optB88-vdW//r²SCAN+rVV10 predicts that the reaction N-H* + RuO4 → N-RuO3(OH)* on low-cristobalite SiO₂(101) carrying 4.9 surface-bound NH₂ species per nm² (1.63 nm² cell) (remark: r2SCAN+rVV10 missed its lab check on barriers; the slab has a lower form; the surface is metastable, as it has a lower form) has an activation barrier (from the adsorbed state) of 1.37 eV and a transition-state energy (relative to the separated reactants) of 0.87 eV.

HSE06-D3(BJ)//r²SCAN+rVV10 predicts that the reaction SiH4(g) + H* → SiH3* + H2(g) (exchange with a surface group; the molecule's Si atom gives one of its own H atoms to the leaving group, and takes the surface's) at a surface Si atom on Si(001)-(2×1)-H surface with the in-plane lattice strained +1.5% from its unstrained value (2.44 nm² cell) (remark: not checked against measurements) has an activation barrier (from the adsorbed state) of 2.48 eV, a transition-state energy (relative to the separated reactants) of 2.17 eV, a reverse barrier (from the adsorbed products) of 2.49 eV and an overall barrier (largest rise from any state to a later one, desorption included) of 2.48 eV.

rev-vdW-DF2//r²SCAN+rVV10 predicts that the etch step Cl2(g) → Cl (held as an anion, near the surface but with no covalent bond to it) + Cl (on the site's own Si and its neighbour Ge), with the surface's Si-Ge parted (the first reaction of Cl2 near the Si-Si back bond of (*Ge)(*GeCl)(*Si)SiCl) on Si₀.₅Ge₀.₅(100)-(2×1), with one Cl on each dimer atom (1.22 nm² cell) (remark: r2SCAN+rVV10 missed its lab check on barriers; another bond may react more easily; one random arrangement of the alloy) has an activation barrier (from the adsorbed state) of 0.45 eV, a transition-state energy (relative to the separated reactants) of 0.25 eV, a reverse barrier of 0.52 eV and an overall barrier (largest rise from any state to a later one) of 0.45 eV.

rev-vdW-DF2//r²SCAN+rVV10 gives the reaction C2H7ClNSi* + H* → C2H8ClNSi at a full inhibitor layer of dichlorodimethylsilane (bound by SiMe2Cl2 + H* → SiC2H6Cl* + HCl; 2.6 per nm²) on amorphous Si₃N₄ film surface with NH₂ and NH site densities of 4.3 and 4.3 nm⁻², respectively (1.16 nm² cell) (remark: r2SCAN+rVV10 missed its lab check on layers' densities and losses; its edge-sharing tetrahedra may be unusually reactive; one patch of a glass that a learned potential made; the products lie above the transition state; the slab has a lower form) an activation barrier of 2.25 eV.

RPBE//r²SCAN+rVV10 gives the reaction O-MoO2Cl* + H2O → O-MoO2(OH)* + HCl (co-reactant's ligand exchange; following O-H* + MoO2Cl2 → O-MoO2Cl* + HCl; the grafted Mo is bonded to one O and one OH of the surface) on amorphous InGaZnO4 with 6.9 OH per nm² (1.16 nm² cell) (remark: r2SCAN+rVV10 missed its lab check on barriers; a higher saddle may lie on the way; no saddle was found; one patch of a glass that a learned potential made; the barrier may be largely the molecule's release from another site) an activation barrier (from the adsorbed state) of 0.83 eV.

r²SCAN+rVV10 predicts that the reaction O-H* + Hf(OtBu)4 → O-Hf(OtBu)3* + tBuOH (Hf(OtBu)4 = tetrakis(tert-butoxo)hafnium) at a full inhibitor layer of butanethiol (bound by BuSH + OH* → C4H9S* + H2O; 3.3 per nm²) on amorphous HfO₂ with 6.7 OH per 100 Å² of surface (1.19 nm² cell) (remark: not checked against measurements; a surface atom is drawn up, over an unknown barrier; an unconfirmed saddle; crowded by its periodic images; one patch of a glass that a learned potential made) has an activation barrier (from the adsorbed state) of 1.52 eV.

PBE0-D3(BJ) on r²SCAN+rVV10 geometries predicts that the reaction Hf-O + H2O → Hf-OH + H-O of one molecule with one Hf-O bond in amorphous HfSiO4 (at one 2.07 Å bond picked as typical, with the attacked Hf bonded to 6 O, and the leaving O to 3 Hf at angles of 98° and 138° to the bond) (remark: barely checked against measurements; a learned potential made the glass; other bonds change too; probably about 0.2 eV too low, to judge by coupled cluster on molecules; the search is unsure in glasses with a metal; includes the molecule's move from another atom, where it may react more easily; the attacked bond doesn't fully break) has an activation barrier (from the molecule's lowest state beside the bond) of 1.41 eV.

ωB97M-V//r²SCAN+rVV10 gives the reaction (O)2Zr(NEtMe)2* + H2O → (O)2Zr(NEtMe)(OH)* + HNEtMe (co-reactant's ligand exchange; following O-H* + Zr(NEtMe)4 → O-Zr(NEtMe)3* + HNEtMe and then O-H* + O-Zr(NEtMe)3* → (O)2Zr(NEtMe)2* + HNEtMe; the grafted Zr is bonded to four O of the surface) on hydroxylated monoclinic ZrO₂(1̄11) with 4.5 bridging OH/nm² (1.33 nm² cell) (remark: r2SCAN+rVV10 missed its lab check on barriers; the reference surface relaxed to a lower form) an activation barrier (from an intermediate) of 0.29 eV, a transition-state energy (relative to the separated reactants) of -1.16 eV, a reverse barrier (from an intermediate) of 0.39 eV and an overall barrier (largest rise from any state to a later one, desorption included) of 2.29 eV.

r²SCAN+rVV10 predicts that the reaction Si-H* + HfCl4 → Si-HfCl3* + HCl (ligand exchange on a hydrogen-ended surface) on 4H-SiC(0001), with one H on each top Si atom (0.98 nm² cell) (remark: not checked against measurements; on the hexagonally stacked one of this polytype's two terraces) has an activation barrier (from the adsorbed state) of 2.82 eV, a transition-state energy (relative to the separated reactants) of 2.51 eV, a reverse barrier (from the adsorbed products) of 0.48 eV and an overall barrier (largest rise from any state to a later one, desorption included) of 2.82 eV.

rev-vdW-DF2//r²SCAN+rVV10 gives the reaction MeSH → SMe* + H* (by S-H scission; MeSH = methanethiol) on clean Cu(111) (0.88 nm² cell) (remark: r2SCAN+rVV10 missed its lab check on barriers) an activation barrier (from the adsorbed state) of 0.47 eV and a transition-state energy (relative to the separated reactants) of -0.21 eV.

RPBE//r²SCAN+rVV10 gives the reaction C4H7O* → C3H7* + CO* at a full inhibitor layer of butanoic acid (bound by nPrCOOH → C4H7O* + O* + ½ H2; 3.9 per nm²) on clean Mo(110) (1.54 nm² cell) (remark: r2SCAN+rVV10 missed its lab check on layers' densities and losses) an activation barrier of 1.57 eV.

rev-vdW-DF2//r²SCAN+rVV10 gives the reaction RuCp2 → C10H9Ru* + H* (by C-H scission; RuCp2 = bis(cyclopentadienyl)ruthenium) on pristine NiAl(110) (0.92 nm² cell) (remark: r2SCAN+rVV10 missed its lab check on barriers) an activation barrier (from the adsorbed state) of 0.89 eV and a transition-state energy (relative to the separated reactants) of 0.30 eV.